Calculated properties

rock-salt YbS (Fm-3m) was studied in r²SCAN+D4 (remark: the same as its TO mode, since it is a metal in this method), where its LO phonon at Γ equals 232 cm⁻¹. As measured, it has a zone-centre LO phonon of 276 cm⁻¹ (77 K, IR).